LDA run on monoclinic Sn4GeS4Se6 (space group Cm), freestanding sheet, 1 layer thick finished: effective mass of electrons = 0.33 m₀
GAM run on monoclinic ScGaAl8N10 (space group C2/m) (remark: doubtful) finished: effective mass of electrons = 0.62 m₀